## amorphous InGaZnO4 with a low mass density of 5.24 g cm⁻³, O atom (of those within 4 Å) whose 1s level changes most at an O vacancy holding one H (charge +1)
LAK ΔSCF on r²SCAN geometries results
remark: not checked against measurements; a learned potential made the glass; without the cell's charged background, about 0.2 eV higher per unit of positive charge; some sites aren't minima in HSE06; some sites include a lasting rearrangement of the glass
core-level O 1s binding-energy shift (relative to its element's mean in the defect-free film, mean over 24 sites): 0.22 eV
core-level O 1s binding-energy shift (relative to its element's mean in the defect-free film, lowest of 24 sites): -0.92 eV
core-level O 1s binding-energy shift (relative to its element's mean in the defect-free film, highest of 24 sites): 1.03 eV
core-level O 1s binding-energy shift (relative to its element's mean in the defect-free film, mean over the 5 sites where it's bonded to 1 Ga and 2 Zn): 0.27 eV
core-level O 1s binding-energy shift (relative to its element's mean in the defect-free film, mean over the 6 sites where it's bonded to 1 In, 1 Ga and 1 Zn): 0.23 eV

## α-quartz SiO2(10-10) with 7.6 vicinal silanols per nm², Cl atom (in Cl3Hf; bonded to Hf; accepting an H bond from O; one of 3 alike) of the adsorbed product of the step O-H* + HfCl4 → O-HfCl3* + HCl, θ = 0.76 nm⁻²
r²SCAN ΔSCF on r²SCAN+rVV10 geometries results
remark: its lab check passed, but had no case like this; the product may have lower forms
core-level Cl 2p3/2 binding energy (from the vacuum level of the adsorbate-free surface, calibrated to one measured line): 204.52 eV

## gas-phase dissociative ionization e⁻ + SiH2(nPr) → SiH(nPr) + H⁺ + 2 e⁻
B2GP-PLYP-D3(BJ)//ωB97X-D3(BJ) results
remark: not checked against measurements
thermochemical threshold energy at 0 K: 16.44 eV

## zincblende GaP, substitutional F on the P site, neutral, F relaxed off-center, resembling a vacancy-interstitial pair
PBEsol (partly with r²SCAN force constants) + T-matrix and Boltzmann transport results
remark: the same calculation in r2SCAN missed its lab check; rough, as an atom is too loosely held to be harmonic
lattice thermal conductivity at 300 K (1e17 defects/cm³): 96.0 W/(m K)
lattice thermal conductivity at 300 K (1e18 defects/cm³): 89.2 W/(m K)
lattice thermal conductivity at 300 K (1e19 defects/cm³): 62.8 W/(m K)
lattice thermal conductivity at 300 K (1e20 defects/cm³): 29.1 W/(m K)
lattice thermal conductivity at 300 K (1e21 defects/cm³): 11.4 W/(m K)